Simulation summary

Hg2CuBSe4 (space group I-42m) | r2SCAN+rVV10 (remark: no self-trapped carrier was found) | hole self-trapping energy 0.00 eV